PBEsol predicts that Mg₆N₂PSb in P4/mmm, tetragonal (-1.2% uniaxial strain along [110]) has a unit cell dimension a of 4.223 Å, a length of lattice vector c of 8.524 Å, a mass per unit volume of 3.568 g/cm³, a mean NN distance of 2.276 Å, a shortest center-to-vertex distance in the Sb coordination polyhedron of 2.966 Å and a longest Sb–neighbour distance in the first coordination sphere of 3.069 Å.
PBEsol gives KAgMnS₂ (potassium silver manganese sulfide) in I4̄m2, tetragonal (remark: not the ground state) a softest optical mode frequency at q = 0 (negative if unstable) of 67.12 cm⁻¹.
PBEsol predicts that Pb₂HfTiO₆ (lead hafnium titanium oxide) in P4mm, tetragonal (remark: doubtful) has a conduction-band effective mass of 0.97 mₑ.
r²SCAN+rVV10 gives SnCdSeTe in Pm, monoclinic a DOS near EF (about ±0.2 eV) of 0.163 states/eV per atom.
LDA gives Ge₄SSe₃ in Pm, monoclinic (+0.5% uniaxial strain along [001]) a V/N of 21 Å^3/atom.
PBE predicts that Cu₂ZnSnO₄ (copper zinc tin oxide) in P3̄m1, trigonal has a DOS near EF (about ±0.2 eV) of 0.632 states/eV per atom.
PBE gives RuNiCu2 in Cm (+1% biaxial strain in the (100) plane) a DOS near EF (about ±0.2 eV) of 1.175 states/eV per atom, a mean magnitude of the group velocity on the Fermi surface of 2.078 10⁵ m/s, a spin polarization P close to the Fermi level of -25.28 %, a highest spin magnetic moment among all atomic sites of 0.319 μ_B, a strain-induced change in total energy of 2.542 meV per atom and an average in-plane stress (tensile positive) of 3.350 GPa.
PET-OMat-S (machine-learned potential) gives WPt intermetallic in P4/mmm, tetragonal (-4.5% uniaxial strain along [110]) a V/N of 15 Å^3/atom.